1. rhombohedral KBO₂ (R3̄c): SCAN E_f -2.50 eV/atom; vs measured: formation enthalpy = -994.96 kJ/mol (298 K)